Simulation summary

## ordered Sr₀.₇₅Ca₀.₂₅CuO₂ (space group No. 47), (010)-oriented surface, Sr₃CaO₄-terminated, with Cu₄O₄ beneath, from the bulk band edges
DFT-r2SCAN results
ionisation energy: 2.8 eV

## Al₂InSb₃ (space group No. 9), Sbᵢ
r2SCAN+rVV10 with HSE06 band edges results
remark: further charges may be stable
0–0 transition energy for electron capture starting from charge state 0: 0.94 eV
structural relaxation energy after a defect of charge 0 captures an electron: 0.13 eV
average phonon energy for electron capture in charge state 0: 23 meV
HR factor S, lower limit (e⁻ capture, charge state 0): 5.5
classical electron capture barrier for charge state 0: 1.28 eV
emission peak energy for radiative electron capture in charge state 0: 0.81 eV

## Mg4Te3S (space group Pmn21), S vacancy
r2SCAN+rVV10 with HSE06 band edges results
remark: further charges may be stable
PL FWHM (300 K, electron capture, initial charge +2): 0.58 eV

## Heusler Ru2TiSn (space group Fm-3m), Sb on Sn's site, in the growth that favours it most
r2SCAN with HSE06 band edges results
remark: further charges may be stable
formation energy with the Fermi level at midgap: 0.28 eV